First-principles data

| crystal | system | functional | quadrupole coupling eQVzz/h of ¹¹B [MHz] | net spin on the atom (in its Voronoi cell) [electrons] |
|---|---|---|---|---|
| c-boron nitride | H–vacancy complex (H<sub>i</sub>–V<sub>B</sub>), charge 0, spin 1, about C3v symmetry, nucleus: B with 4 N at 1.51 to 1.58 Å, 1.51 Å from the atom with the most spin, mean of 3 alike | r2SCAN on HSE06 geometries | -0.44 | -0.009 |